DFT results

## silicon carbide (space group P3m1)
WC results
energy relative to the P63mc structure: 1.07 meV/atom